Computed values

monoclinic HfO2 (P21/c), La atom occupying a Hf lattice site paired with a H interstitial, net spin moment: 1 μB for charge -1, 0 μB for charge -2, metastable defect configuration for charge -1 by r2SCAN meta-GGA (remark: one charge is never the lowest (negative U); such barriers missed their lab check, and real ones can be far lower) → classical capture barrier from the configuration-coordinate curves (electron capture at charge -1) 0.12 eV, Marcus capture barrier (electron capture at charge -1) 0.19 eV
4H-SiC (P63mc), Ti on Si's site next to a vacancy of C, on the hexagonal site of C and the quasi-cubic site of Si, net spin 0 μB at charge 0 and 1 μB at charge -1 by r2SCAN meta-GGA (remark: the spin is unsure; a lower electronic state was found; from an extrapolated curve; such barriers missed their lab check, and real ones can be far lower) → classical capture barrier from the configuration-coordinate curves (electron capture at charge 0) 0.23 eV
alpha-quartz SiO2 (P3221), Sc atom occupying a Si lattice site, net spin moment: 2 μB for charge +1, 1 μB for charge 0, metastable defect configuration for charge +1 by DD-r2SCAN (remark: the same atoms are lower as another defect; from an extrapolated curve; such barriers missed their lab check, and real ones can be far lower) → classical capture barrier from the configuration-coordinate curves (hole capture at charge 0) 0.07 eV
Si, vacancy paired with a Li interstitial, net spin moment: 3 μB for charge 0, 2 μB for charge -1 by HSE06 hybrid DFT (remark: the spin is unsure; the carrier changes its orbital on the way; from an extrapolated curve; such barriers missed their lab check, and real ones can be far lower) → classical capture barrier from the configuration-coordinate curves (electron capture at charge 0) 0.09 eV, classical capture barrier from the configuration-coordinate curves (hole capture at charge -1) 0.66 eV